Calculated properties

We ran DFT (LDA) on Cs₂KVI₆ (#225) and found that its magnetic moment per atom is 0.20 μB per atom.
We ran WC on MnPd₂PtNi₄ (#123) and found that its magnetic moment per atom is 0.83 μB per atom.
When Co2Pd2Fe (I4mm) is calculated with AM05, the magnetic moment per atom is 1.35 μB per atom.
When PtNi₇ (#187) (biaxial ε∥ = +1.2%, (0001) plane) is calculated with DFT (PBEsol), the magnetic moment per atom is 0.60 μB per atom.
When La2Ni17 (R-3m) is calculated with HSE12s, the magnetic moment per atom is 0.75 μB per atom.
When Mn₂CuCd (#216) (in the Mn₂CuIn lattice) is calculated with MVS, the magnetic moment per atom is 0.02 μB per atom.
We ran WC on PdF2-type NiF₂ (tetrahedral spin order) and found that its magnetic moment per atom is 0.00 μB per atom.
When Np2Te5 (P42/nmc) is calculated with r2SCAN+SOC, the magnetic moment per atom is 0.90 μB per atom.
We ran DFT (r2SCAN) on SrYFe2O5 (P4/mmm) and found that its magnetic moment per atom is 0.95 μB per atom.
We ran DFT (PBEsol) on Fe7Pt2Co5 (P4/mmm) and found that its magnetic moment per atom is 2.02 μB per atom.
We ran SCAN+rVV10 on RhCo3N (Pm-3m) and found that its magnetic moment per atom is 1.30 μB per atom.
We ran DFT (r2SCAN) on U₄ReOsAl₆ (#164) (uniaxial strain ε = +4.5% along [0001]) and found that its magnetic moment per atom is 0.89 μB per atom.
We ran hybrid DFT (HSE06) on FrKMnF₅ (#47) (strained +5.4% in shear between [001] and [100]) and found that its magnetic moment per atom is 0.00 μB per atom.
When Ba₂FeBiO₆ (#225) is calculated with AM05 (remark: not the ground state), the magnetic moment per atom is 0.29 μB per atom.
We ran HISS on FeCo3 (P4/mmm) (on the lattice of FeRu3) and found that its magnetic moment per atom is 1.26 μB per atom.
We ran LDA (VWN) on RbErS₂ (#166) and found that its magnetic moment per atom is 0.75 μB per atom.
We ran DFT (r2SCAN) on Co₂PdNi₆ (#12) and found that its magnetic moment per atom is 0.94 μB per atom.
When RuFeZn₄ (#47) is calculated with DFT (r2SCAN), the magnetic moment per atom is 0.37 μB per atom.
When YMnC (#131) is calculated with DFT (r2SCAN) (remark: not the ground state), the magnetic moment per atom is 0.97 μB per atom.
When Fe₂CuAlC (#123) is calculated with PBEsol+SOC, the magnetic moment per atom is 0.21 μB per atom.
When VSn₂PtS₈ (#10) (uniaxial strain ε = -3.6% along [100]) is calculated with OFR2, the magnetic moment per atom is 0.08 μB per atom.
When BaVO3 (P21/m) (on the lattice of SrVO3) is calculated with hybrid DFT (HSE06), the magnetic moment per atom is 0.20 μB per atom.
We ran DFT (LDA) on Hf₂FeNi₉ (#123) and found that its magnetic moment per atom is 0.40 μB per atom.
We ran DFT (r2SCAN) on CaYCo (Cmcm) (spins ferromagnetic) and found that its magnetic moment per atom is 0.22 μB per atom.
When hcp Co (#194) (up-down-up-down spin configuration) is calculated with DFT (LDA), the magnetic moment per atom is 0.00 μB per atom. Experimentally, Co (P63/mmc) has a saturation moment per atom of 1.72 μB (from saturation magnetisation).
When ScCu₂Co (#123) (in the ScIr₂Co lattice) is calculated with vdW-DF2, the magnetic moment per atom is 0.00 μB per atom.
When MnAu₂Ga (#225) (in the MnRh₂Ga lattice) is calculated with AM05, the magnetic moment per atom is 0.91 μB per atom.
We ran LAK on Ca₃NiMnO₆ (#167) (biaxial ε∥ = -2.4%, (11-20) plane) (remark: not the ground state) and found that its magnetic moment per atom is 0.45 μB per atom.
We ran vdW-DF on LuMoO₄ (#15) and found that its magnetic moment per atom is 0.17 μB per atom.
We ran BLYP on CoPt₄Ge₃ (#139) (in the CoPt₄Cu₃ lattice) and found that its magnetic moment per atom is 0.00 μB per atom.
We ran DFT (r2SCAN) on GdY₃Cu₂O₈ (#38) (uniaxial strain ε = +2% along [010]) and found that its magnetic moment per atom is 0.50 μB per atom.
When Heusler MnCo₂Si (#225) is calculated with DFT (LDA), the magnetic moment per atom is 1.25 μB per atom. Experiment gives MnCo2Si (Fm-3m) a saturation moment per atom of 1.23 μB (L2_1 Heusler).